Q: What does DFT-PBEsol give for TiVCN (R3m, no. 160) (on the lattice of TiNbCN)?
A: The N(E) within ~0.2 eV of E_F is 0.488 states/eV per atom and the mean Fermi velocity ⟨v_F⟩ is 3.780 10⁵ m/s.

Task: estimate the DFT-PBE result for bcc iron (Im-3m, no. 229).
Answer: N(E) within ~0.2 eV of E_F 0.969 states/eV per atom, mean Fermi velocity ⟨v_F⟩ 3.948 10⁵ m/s, spin polarization P close to the Fermi level 45.91 %, G_H 82.26 GPa, polycrystalline Young's modulus (Hill) 215.3 GPa and C11 272.9 GPa
Measurements on Fe (Im-3m) find a shear modulus of 82 GPa (polycrystal, electrolytic), a Young's modulus of 200 GPa (bcc, average) and a C11 of 237 GPa (α, bcc, single crystal, 298 K).

Task: estimate the DFT-PBEsol result for zinc germanium nitride (ZnGeN2) (Ima2, no. 46) (at 5 GPa).
Answer: N(E) within ~0.2 eV of E_F 0.114 states/eV per atom

Q: What does DFT-PBE give for SrSnS3 (Amm2, no. 38) (at 3 GPa)?
A: The N(E) within ~0.2 eV of E_F is 0.220 states/eV per atom.

Task: estimate the DFT-PBE result for WZrN2 (P63/mmc).
Answer: N(E) within ~0.2 eV of E_F 0.480 states/eV per atom

Q: What does DFT (r2SCAN) give for NbTaP2 (P-6m2) (remark: doubtful)?
A: The N(E) within ~0.2 eV of E_F is 0.154 states/eV per atom.

Task: estimate the DFT-PBEsol result for GdLaPd4 (F-43m, no. 216) (remark: doubtful).
Answer: N(E) within ~0.2 eV of E_F 0.459 states/eV per atom and spin polarization P close to the Fermi level -28.66 %

Task: estimate the DFT-PBEsol result for PbSrRu2O6 (Amm2, no. 38).
Answer: N(E) within ~0.2 eV of E_F 0.593 states/eV per atom

Task: estimate the DFT-PBEsol result for SrZn2Ga2 (P4/nmm, no. 129).
Answer: N(E) within ~0.2 eV of E_F 0.352 states/eV per atom

Task: estimate the DFT-PBE result for Mn6FeCu (Pm-3) (remark: doubtful).
Answer: N(E) within ~0.2 eV of E_F 1.291 states/eV per atom, G_H 92.98 GPa, polycrystalline Young's modulus (Hill) 249.6 GPa, C11 461.9 GPa, C12 165.0 GPa and C44 67.35 GPa

Q: What does DFT (r2SCAN) give for Ni2AgCuIn2 (Amm2)?
A: The N(E) within ~0.2 eV of E_F is 0.441 states/eV per atom.

Task: estimate the DFT (r2SCAN) result for Si4GeSn3 (Cmm2) (-0.8% biaxial strain in the (001) plane).
Answer: N(E) within ~0.2 eV of E_F 0.019 states/eV per atom, total energy per atom referenced to zero strain 1.288 meV per atom and average in-plane normal stress (+ tensile, − compressive) -0.972 GPa